Formula & Space group & System & Theory & Remark & Result \\
\hline
TaPt5 & - & (110) film, about 14 Å thick ({311} on the underlying cubic axes) & vdW-DF-C09 & - & N(E) within ~0.2 eV of E$_{F}$ 0.642 states/eV per atom \\
CsLiTeCl6 & P312 & (11-20) surface, 6.6 Å film & r²SCAN+D3(BJ)-ATM+SOC & doubtful: it includes the strain energy of another functional's geometry & surface energy 0.24 J/m2 \\
TiMo3Ga2C2 & P3m1 & - & r2SCAN meta-GGA & - & lattice parameter a 3.052 Å; length of lattice vector c 13.12 Å \\
TaW4Ir5 & P4/mmm & (110) surface, 3.9 Å film & optB88-vdW & - & vacuum work function 4.37 eV \\
Ca-Y-Pd-Al compound CaYPd$_{4}$Al$_{2}$ & P-6m2 & - & DFT (PBEsol) & - & wavenumber of the lowest-lying optical phonon at the Brillouin zone centre (negative if imaginary) 68.82 cm-1 \\
Rh-Co-Sn compound Rh$_{2}$CoSn & I4/mmm & (100) surface plane, 8.0 Å thin film & WC & - & N(E) within ~0.2 eV of E$_{F}$ 1.410 states/eV per atom; spin polarisation of the electronic states near the Fermi level -50.86 %; largest local magnetic moment (spin contribution) 1.901 μ_B \\
Sr2PbO4-type cadmium stannate & - & Br$_{O}$ (4-fold site), site fraction 1/16 & r2SCAN meta-GGA & - & lattice parameter a 5.642 Å; lattice constant b 10.43 Å; length of lattice vector c 3.260 Å; ⟨d$_{NN}$⟩ (dopant site, 4-fold coordination) 2.746 Å; relative change in volume per atom 7.984 % \\
yttrium scandium nitride YScN$_{2}$ & Pmmm & V$_{N}$ (q = 0) (next to 2 Sc and 4 Y), 24 atoms per supercell & TASK & - & theoretical largest E$_{g}$ near the Fermi energy 0.649 eV; theoretical occupied-unoccupied gap 0.000 eV \\
hafnium silicate & I4$_{1}$/amd & K$_{Hf}$, site fraction 1/8 & DFT-LDA & - & total spin moment m$_{s}$ of the cell 2.93 μ_B; largest local magnetic moment (spin contribution) 0.162 μ_B \\
FeCr2Se4 & C2/m & (010) surface, 9.0 Å film & HSE12 & - & largest local magnetic moment (spin contribution) 3.594 μ_B \\
InGa4Al3N8 & P3m1 & neutral N vacancy (site 8 of 8), 48-atom cell & r2SCAN meta-GGA & - & average outward movement of the atoms coordinating the defect site 0.054 Å; largest displacement magnitude among host-lattice atoms 0.139 Å \\
(111)-oriented AuCu3-type uranium trialuminide surface & - & 12.2 Å thin film & PBEsol+SOC & not the ground state; doubtful & surface energy 1.67 J/m2 \\